Simulation summary

A surface Zn atom (bonded to 2 F and O, and to Cl of the adsorbate; 1.2 Å below the adsorbate-free surface's top heavy atom) beside reacted SiMe3Cl (split into C3H9Si (on F) and Cl (on Zn)) on fluorinated hexagonal (wurtzite) ZnO(10-10) with a surface F density of 11.9 nm⁻² (adsorbed at a surface density of 0.75 × 10¹⁴ per cm²) was studied in PBEsol ΔSCF on r²SCAN+rVV10 geometries (remark: its lab check passed, but had no case like this; the surface is metastable, as it has a lower form; its calibration, in a metal, may not carry over; other products may be lower), where its Zn 2p3/2 BE (vs. E_vac of the adsorbate-free surface, one-point calibration to experiment) equals 1028.38 eV.